Computed values

formula; case; theory; remark; ratio of free-electron concentration to dopant concentration
SiGe (F-43m) with P replacing 0.926% of the Si atoms (2.2×10²⁰ cm⁻³); ordered alloy, periodic array of neutral dopants, at the undoped r2SCAN lattice, no spin-orbit coupling; TASK on r²SCAN geometries; not checked against measurements; 1